compound  symmetry  case  method  shortest He-Al distance [Å]  shortest He-Au distance [Å]  distance of He from the nearest ideal Al site [Å]
AuAl$_2$  Fm$\bar{3}$m  He$_{\mathrm{i}}$, lowest-energy site, He coordinated by 8 Al and 6 Au  DFT (r2SCAN)  2.63  3.00  2.60